{"compound": "ordered In0.4Ga0.6Sb0.2As0.8", "space_group": "#160", "method": "LDA", "calculated band gap [eV]": 0.00}
{"compound": "Sn4As7N", "space_group": "#146", "method": "vdW-DF2", "calculated band gap [eV]": 0.00}
{"compound": "2-MnP4", "space_group": "P-1", "system": "+2% biaxial strain in the (010) plane, other dimensions held", "method": "r2SCAN", "lowest zone-center optical phonon frequency (negative if imaginary) [1/cm]": 173.3}
{"compound": "La2Zn3Ge", "space_group": "Pmm2", "method": "PBEsol", "V/N [Å³/atom]": 22.5}